Simulation summary

| Formula | Space group | Method | Result |
|---|---|---|---|
| CaSn$_{4}$ | I4/mmm, No. 139 | PBEsol | density of states within about 0.2 eV of the Fermi energy 0.576 states/eV per atom; intraband plasma frequency ω$_{p}$ (isotropic average) 5.041 eV; free-carrier plasma energy in the ab plane 4.324 eV; c-axis Drude plasma frequency 6.231 eV; ⟨ρλ⟩ (orientational average) 14.69 10⁻¹⁶ Ω m²; resistivity–mean free path product in the basal plane 18.18 10⁻¹⁶ Ω m² |
| TiNiAl$_{2}$ | Cmcm, No. 63 | HISS | volume per atom 14 Å3/atom |
| W$_{3}$Mo$_{5}$ | P$\bar{4}$m2, No. 115 | PET-OMAD-S (machine-learned potential) | E$_{form}$ 0.0 eV atom⁻¹ |
| Cs$_{2}$ZnSnCl$_{6}$ | Fm$\bar{3}$m, No. 225 | PET-MAD-S 1.6 (machine-learned potential) | E$_{form}$ -1.7 eV atom⁻¹ |